5-layer MoSe2 in the AbA/BcB/AbA/BcB/CaC stacking order (sites lettered from the bottom, anions in capitals) was studied in r²SCAN+rVV10 (remark: not checked against measurements), where its conduction-band minimum (CBM) located 0.56 of the way from Γ to K, measured from the upper-surface vacuum level equals -4.197 eV, its layer-projected weight of the conduction band minimum (CBM) on layer 1 from the bottom equals 10 %, its layer-projected weight of the conduction band minimum (CBM) on layer 2 from the bottom equals 25 %, its layer-projected weight of the conduction band minimum (CBM) on layer 3 from the bottom equals 40 %, its layer-projected weight of the conduction band minimum (CBM) on layer 4 from the bottom equals 21 % and its layer-projected weight of the conduction band minimum (CBM) on layer 5 from the bottom equals 5 %.